DFT results

clean (100) surface of TiN, reaction C8H18O3P* + H2 → OctPO3H2 + H* at a full inhibitor layer of octylphosphonic acid (bound by OctPO3H2 → PC8H18O3* + ½ H2; 5.0 per nm²), at a gas pressure of 10 Pa, in a 1.78 nm² simulation cell; transition-state theory on r2SCAN+rVV10 (remark: this method missed its lab check on layers' densities and losses; the saddle may be that of another motion); log10 of the site-normalised net rate (s⁻¹) at 150 °C, parallel reactions not considered: -40.6; log10 of the site-normalised net rate (s⁻¹) at 250 °C, parallel reactions not considered: -30.4; log10 of the site-normalised net rate (s⁻¹) at 350 °C, parallel reactions not considered: -23.5; log10 of the site-normalised net rate (s⁻¹) at 450 °C, parallel reactions not considered: -18.5
amorphous HfO2 with 6.7 OH per nm², reaction [C3H7O]* + Hf(NMe2)4 → NMe2* + [C3H7O]Hf(NMe2)3 (Hf(NMe2)4 = tetrakis(dimethylamido)hafnium) at a full inhibitor layer of isopropanol (bound by iPrOH + OH* → C3H7O* + H2O; 5.0 per nm²), less one molecule per cell,, 1.19 nm² cell, gas at 10 Pa; transition-state theory on HSE06-D3(BJ)//r2SCAN+rVV10 (remark: not checked against measurements; an unconfirmed saddle; one patch of a glass that a learned potential made; with estimated vibrations); log10 of the site-normalised net rate (s⁻¹) at 150 °C, parallel reactions not considered: -38.0; log10 of the site-normalised net rate (s⁻¹) at 250 °C, parallel reactions not considered: -32.2; log10 of the site-normalised net rate (s⁻¹) at 350 °C, parallel reactions not considered: -28.2